First-principles data

At the PBE+D3 level, MgCl2 (magnesium chloride) in P4_2/mnm, No. 136 shows a calculated VBM–CBM gap of 4.16 eV. Experiment gives MgCl2 (R-3m) a band gap of 9.2 eV.